Compound	Case	Theory	Remark	Zr 3d5/2 binding energy (referenced to the vacuum level of the adsorbate-free surface, calibrated to one measured line) [eV]
bare m-ZrO2(-111) surface	surface Zr atom (bonded to 6 O, and to N of the adsorbate; 0.8 Å below the adsorbate-free surface's top heavy atom; one of 2 alike) beside intact adsorbed SiH2(NHtBu)2, θ = 0.75 nm⁻²	PBEsol ΔSCF on r2SCAN+rVV10 geometries	its lab check passed, but had no case like this; its calibration, in a metal, may not carry over; less sure for a transition metal in a compound	186.35